Computed values

Compound & Case & Theory & Remark & Lower limit of log10 of the uptake rate on W(110) over that on SiO2 (150 °C) & Lower limit of log10 of the uptake rate on W(110) over that on SiO2 (250 °C) & Lower limit of log10 of the uptake rate on W(110) over that on SiO2 (350 °C) & Upper limit of log10 of the uptake rate on W(110) over that on SiO2 (150 °C) & Upper limit of log10 of the uptake rate on W(110) over that on SiO2 (250 °C) & Upper limit of log10 of the uptake rate on W(110) over that on SiO2 (350 °C) \\
\hline
bare W(110) versus amorphous SiO2 with 4.1 OH per nm² & initial uptake of (1-ethyl-1,4-cyclohexadiene)(ethylbenzene)ruthenium with no inhibitor, precursor at 10 Pa & transition-state theory on r2SCAN+rVV10 (no better than guessing on published processes) & this method missed its lab check on sticking probabilities; first steps on ideal surfaces, not a film's selectivity; one patch of a glass that a learned potential made; the limits are for a further step that takes 1 s or no time; the reference surface relaxed to a lower form; the slab has a lower form; this approach missed its lab check on selectivity; uptake on SiO2 is rough; uptake on W(110) may be too high & 0.0 & 0.2 & 0.9 & 4.4 & 7.4 & 8.5 \\